DFT results

slab model of the monoclinic HfO2 (110) surface (P21/c, free-standing, 8 cation layers), with 1 × (O replaced by 2 F) on each face per 38 Å² cell; PBEsol on r2SCAN+rVV10 geometries (remark: not checked against measurements); E_surf (mean of both faces, relative to the crystal and free HF and H2O at 0 K): 0.4 J/m^2; excess energy over the bulk monoclinic (P21/c) polymorph and free HF and H2O molecules at 0 K: 118.9 meV per cation; formation energy of the F-substituted slab from the clean slab and HF with loss of H2O, per O replaced by 2 F (negative if favourable): -2.665 eV; magnitude of the vacuum-level step across the film: 0.00 eV